Computed values

W2NbSb in P42/mmc, on the lattice of Ta2NbSb by HSE03+SOC -> calculated band gap 0.00 eV
RbNaCu2Se2 in P-3m1 by DFT-r2SCAN -> harmonic average of the effective mass of holes over crystal directions 0.200 m0